Calculated properties

CdMgO6Zn4 (space group P3m1, trigonal) was studied in PBE, where its CBM effective mass equals 0.13 mₑ.
Within LDA, Bi_As^{×} in AsBi (space group R3m, rhombohedral) (32-atom cell, As-rich) (remark: doubtful: it includes the strain energy of another functional's geometry) is found to have a defect formation energy of 0.09 eV.
V_Si^{×} (next to 4 Ni and 1 Pt) in GeNi2Pt2Si3 (space group Pm, monoclinic) (32-atom cell) was studied in r²SCAN, where its DOS near EF (about ±0.4 eV) equals 0.246 states/eV per atom.
Within PBEsol, CrKS7Sb2 (space group C2, monoclinic) (remark: doubtful) is found to have a CBM effective mass of 0.30 mₑ.